Calculated properties

crystal & space group & system & functional & refractive index at 2000 nm (for photon energies below the direct gap) & refractive-index anisotropy Δn at 2000 nm (when below the direct energy gap) \\
\hline
CuMn7Si13 & Cc & gap: own, wavelength: 2000, thickness: 500 & r2SCAN with independent particles and r2SCAN's gap, at 2000 nm & 5.42 & 0.385 \\
GaTeI & Pnnm & gap: own, wavelength: 2000, thickness: 500 & r2SCAN+rVV10 with independent particles and r2SCAN+rVV10's gap, at 2000 nm & 2.76 & 0.234 \\